First-principles data

C10H10Cl2CdN6O2 (space group P-1) was studied in M11, where its theoretical smallest direct gap equals 9.007 eV.
Ba₃SrNb₂O₉ (space group P3̄m1, no. 164) (uniaxially strained by +1.2% along [112̄0]) was studied in MACE-MPA-0 (machine-learned potential), where its total energy per atom referenced to zero strain equals 0.956 meV atom⁻¹ and its σ (uniaxial, tension positive) equals 1.548 GPa.
Within DFT (PBEsol), Pd₄NiAgIn₆ (space group I4/mmm, no. 139) is found to have a volume per atom of 17.1 Å³ per atom.
Within DFT-LDA, Cs₆OSe₂ (space group P3̄m1, no. 164) (0.5 GPa) is found to have an electron band mass of 0.29 m₀.
IrCuAl₂ (space group Cmme, no. 67) was studied in r²SCAN+D3(BJ), where its density of electronic states g(E) within roughly 0.2 eV on either side of the Fermi level equals 0.074 states/eV per atom.
When Cu3As (phase not stated) is measured, the formation enthalpy is -2.8 kcal/mol, or -0.0304 eV/atom (298 K). Within SevenNet-0 (machine-learned potential), tricopper arsenide (space group Pm3̄n, no. 223) is found to have an E_f of 0.09 eV/atom.
Y₂Mn₃NiSi₄ (space group P4̄m2, no. 115) was studied in DFT (PBEsol), where its volume per atom equals 14.9 Å³ per atom.
NbPt6Sn (space group P4/mmm) was studied in DFT (PBEsol), where its C33 equals 329.7 GPa, its C44 equals 68.18 GPa, its Poisson's ratio from the Hill-averaged bulk and shear moduli equals 0.357, its polycrystalline longitudinal elastic wave velocity vl equals 4.369 km s⁻¹, its polycrystalline shear wave velocity equals 2.060 km s⁻¹ and its ΘD (elastic) equals 275.1 K.
BeSn₂ZnTe₄ (space group C2/m, no. 12) (under biaxial strain of -3% in the (001) plane, other dimensions fixed) was studied in r2SCAN meta-GGA, where its density of electronic states g(E) within roughly 0.2 eV on either side of the Fermi level equals 0.266 states/eV per atom.
FeTi₂Si₂ (space group Immm, no. 71) (applied [001]–[010] shear of +1.5%) was studied in r²SCAN+rVV10, where its theoretical electronic band gap equals 0.00 eV.
Within PET-OMat-S (machine-learned potential), Ag₂TiBr₆ (space group R3̄, no. 148) (remark: doubtful: it includes the strain energy of another functional's geometry) is found to have an E_f of -0.91 eV/atom.
Within DFT (PBEsol), RuPd3Ni2Si3 (space group Amm2) is found to have a volume per atom of 12.8 Å³ per atom.
Measurements on unstrained Fe3Al (D0_3, Fm-3m) find a = 5.791 Å. Measurements on unstrained Fe3Al (Fm-3m) find a density of 6.7 g/cm³. D03-ordered triiron aluminide (uniaxially strained by -3.6% along [111]) was studied in DFT (PBEsol), where its unit-cell parameter a equals 5.618 Å, its density equals 7.295 g/cc, its nearest-neighbor distance averaged over all atoms equals 2.360 Å, its shortest Fe–neighbor distance in the first coordination shell equals 2.356 Å, its maximum distance from Fe to its first-shell neighbors equals 2.458 Å and its ⟨ε⊥⟩ equals 0.607 %.
Within MACE-MPA-0 (machine-learned potential), Ba₂PdNiSb₂ (space group P6̄m2, no. 187) is found to have an E_f of -0.75 eV/atom.
NiCrSb₂ (space group P6₃/mmc, no. 194) was studied in DFT (PBEsol) (remark: not the ground state), where its total magnetic moment per atom equals 0.53 μ_B/atom.
PbHgS2 (space group C2/m) was studied in r2SCAN meta-GGA, where its theoretical electronic band gap equals 0.00 eV.
SnBr₂I₂ (space group C2/c, no. 15) was studied in r²SCAN+D3(BJ), where its shortest Sn–neighbor distance in the first coordination shell equals 2.475 Å and its maximum distance from Sn to its first-shell neighbors equals 2.669 Å.
Within sX-LDA, CsInBiH (space group P3m1, no. 156) ((0001)-plane biaxial strain: +2%) (remark: doubtful: the gap is so narrow that the bands may be crossed or inverted) is found to have a theoretical electronic band gap of 0.05 eV.
Within r2SCAN meta-GGA, V₅Ir (space group Cmmm, no. 65) ((100)-plane biaxial strain: +3%) is found to have a unit-cell parameter a of 4.155 Å, a lattice parameter b of 12.91 Å, a c of 3.047 Å, a density of 9.084 g/cc, a nearest-neighbor distance averaged over all atoms of 2.576 Å and a shortest V–neighbor distance in the first coordination shell of 2.576 Å.
GaCuSO (space group R3m, no. 160) was studied in MACE-MPA-0 (machine-learned potential), where its E_f equals -0.78 eV/atom.
scandium(III) sulfide (space group Fddd, no. 70) was studied in r2SCAN meta-GGA, where its direction-averaged hole mass mh (harmonic mean) equals 0.483 m₀.
Rh₈Ge (space group I4/mmm, no. 139) was studied in HSE06 hybrid DFT, where its density of electronic states g(E) within roughly 0.2 eV on either side of the Fermi level equals 1.086 states/eV per atom.
Within DFT (PBEsol), Co₂Fe₂PtNi₃ (space group I4mm, no. 107) is found to have a C13 of 176.1 GPa, a C33 of 342.9 GPa, a C44 of 147.0 GPa, a maximum local spin moment of 2.690 μ_B, a Poisson's ratio from the Hill-averaged bulk and shear moduli of 0.292 and a polycrystalline longitudinal elastic wave velocity vl of 5.848 km s⁻¹.
Within r2SCAN meta-GGA, ScTiHf₂Pd₁₂ (space group I4/mmm, no. 139) (uniaxially strained by -1% along [100]) is found to have a volume per atom of 15.4 Å³ per atom.